Computed values

- WTaSe3Te (#156), uniaxially strained by -1.6% along [11-20]: optB86b-vdW volume 22 A^3/atom